Calculated properties

| Formula | Case | Method | Remark | Shortest Al-Ru bond distance [Å] | Largest bonded Al–Ru distance [Å] | Al(surface)-O(adsorbate) bond distance [Å] |
|---|---|---|---|---|---|---|
| clean RuAl(110) surface | surface Al atom (bonded to 6 Ru, and to 2 O of the adsorbate; 0.2 Å above the adsorbate-free surface's top heavy atom) beside reacted O2 (split into 2 × O (on Al and Ru)), adsorbed at an areal density of 1.00/nm² | r²SCAN+rVV10 | other products may be lower | 2.60 | 2.69 | 1.80 |